First-principles data

cubic AlP in F-43m, cubic, (100) cleavage, stepped fracture surface, lateral cell size 5.47 Å by 5.47 Å; r²SCAN (remark: not checked against measurements; may depend on the slab's thickness); relaxed cleavage energy (sum over both faces, most stable structure found in r2SCAN): 3.03 J/m2
hexagonal MoS₂ in P6₃/mmc, hexagonal, polytype 2H, shear plane (0001), shear direction [2-1-10], other σ_ij = 0; rev-vdW-DF2; shear component of the Cauchy stress at an imposed shear strain of 1.4%: 0.22 GPa; shear component of the Cauchy stress at an imposed shear strain of 3.5%: 0.50 GPa; shear component of the Cauchy stress at an imposed shear strain of 5.2%: 0.63 GPa; shear component of the Cauchy stress at an imposed shear strain of 6.1%: 0.66 GPa; shear component of the Cauchy stress at an imposed shear strain of 7%: 0.67 GPa; shear component of the Cauchy stress at an imposed shear strain of 7.9%: 0.65 GPa
a shorted capacitor of polar (Pca21) ZrO2 (001) between W(110) electrodes, 8 cation planes thick, bcc W strained to fit the film, abrupt single-domain model, polarization counted from cubic fluorite, with 1/2 N added for each outermost cation at its top interface, at the top electrode; LDA on r²SCAN+rVV10 geometries (remark: the same calculation in r2SCAN+rVV10 missed its lab check; includes any change in the interface's bonding); n-type Schottky barrier for P away from the electrode relative to P toward it: 0.01 eV
aqueous SiH₂(GeH₃)-OH + HF + H₃O⁺ reaction (Si–O cleavage, SiGe cluster model), associative route in 1 M pre-associated etchant with 3 extra explicit solvent waters; LC-ωPBE-D3(BJ)/SMD//B3LYP-D4 (remark: this method missed its lab check; the change with temperature is unreliable); log10(k_Eyring/s⁻¹) per bond at 80 °C with 1 mol/L pre-associated etchant: 4.7
TiN(001)–amorphous HfO₂–TiN(001) junction, O atom (bonded to 3 Hf at 2.04 to 2.28 Å; 3.4 Å from the defect's centre; 5.2 Å into the amorphous HfO2 from the electrode's outer plane) at N on O's site (2.4 Å into the amorphous HfO2 from the electrode's outer plane) in a stack; LAK ΔSCF on r²SCAN geometries (remark: atoms' shifts narrowly missed their lab check; one small model of the interface; the stack has a lower, rebuilt form; includes a wider rearrangement of the stack); O 1s binding energy shift with respect to the same atom without the defect: 0.51 eV
Ga-Zn-O in the amorphous phase (Ga:Zn at. ratio 1:1), O atom (bonded to 1 Ga and 2 Zn; to 1 Ga and 3 Zn without the defect; 1.78 Å from the defect) at interstitial H (charge -1; as a hydroxyl; nearest metals Zn at 2.4 Å, Ga at 2.5 Å, Ga at 2.6 Å, Zn at 2.6 Å and Ga at 2.9 Å); r²SCAN (remark: such values missed their lab check; a learned potential made the glass; metals trap two of the electrons); ¹⁷O NMR quadrupolar coupling parameter C_Q: -2.71 MHz; EFG asymmetry parameter η: 0.54
Ga-Zn-O in the amorphous phase (Ga:Zn at. ratio 1:2), O atom (bonded to 1 Ga and 2 Zn; 3.85 Å from the defect) at an O vacancy (charge +2; the missing O was bonded to 3 Zn; nearest metals Zn at 2.1 Å, Zn at 2.7 Å, Zn at 2.7 Å, Ga at 3.2 Å and Zn at 3.3 Å); r²SCAN (remark: such values missed their lab check; a learned potential made the glass; includes a lasting rearrangement of the glass); ¹⁷O NMR quadrupolar coupling parameter C_Q: 3.50 MHz; EFG asymmetry parameter η: 0.75
interstitial H in amorphous In-Hf-O with an In/Hf atomic ratio of 5/1, sample #3 (155 atoms), Fermi level at the CBM, relative to ½H₂; r²SCAN (remark: a learned potential made the glass; not checked against measurements; includes a lasting rearrangement of the glass); minimum formation energy across sites in the -1 charge state (O–H configuration with two electrons trapped nearby): 0.78 eV
near-interface V_Al, Si₃N₄ on the polar faces of Al₀.₂₅Ga₀.₇₅N, 1.4 Å deep in Al₀.₂₅Ga₀.₇₅N from interface 2, the N-polar (000-1) face of Al₀.₂₅Ga₀.₇₅N in contact with Si₃N₄, 4-fold N coordinated; HSE06 (remark: one site in one model; includes a wider rearrangement of the stack; not converged with the cell's size; this method missed its lab check); vertical charge transition level above the Al₀.₂₅Ga₀.₇₅N VBM (charge -2 → -3): 3.00 eV; reorganisation energy released in charge state -3 after vertical charge transition from -2: 0.68 eV; vertical charge transition level above the Al₀.₂₅Ga₀.₇₅N VBM (charge -3 → -2): 1.75 eV; reorganisation energy released in charge state -2 after vertical charge transition from -3: 0.57 eV; total mass-weighted displacement, -2/-3: 1.7 amu^½ Å
HCOOH adsorbed on fluorinated anatase TiO2(101), with 5.2 terminal F and 5.2 bridging F per nm², coverage 0.86 per nm², intact; r²SCAN+rVV10 (remark: not checked against measurements); ΔE_ads (negative means binding): -0.56 eV
reaction Cu(iPr-amd)* + H* → Cu* + HiPr-amd* on Al/Cu-terminated η2-CuAl(001) (axes b < c < a), HiPr-amd: N,N'-diisopropylacetamidine, iPr-amd: N,N'-diisopropylacetamidinate; rev-vdW-DF2 (remark: this method puts whole depositions too far uphill); reaction energy with each species adsorbed separately: 0.21 eV
hydroxyl-terminated wurtzite ZnO(0001) with bridging OH at a surface density of 5.6 nm⁻², surface Zn atom (bonded to 4 O; 1.3 Å below the adsorbate-free surface's top heavy atom; one of 4 alike) beside intact adsorbed HfCp(NMe2)3, coverage 0.92 × 10¹⁴ cm⁻²; r²SCAN ΔSCF on r²SCAN+rVV10 geometries (remark: its lab check passed, but had no case like this; the slab has an unscreened polarization field; partly dissociated, with a bond stretched by over 18%; the slab's own field lowers the top's lines by roughly 0.2 eV against the substrate's; a bond of the surface opens); initial-state component of the Zn 2p3/2 binding energy shift with respect to the substrate line: 0.30 eV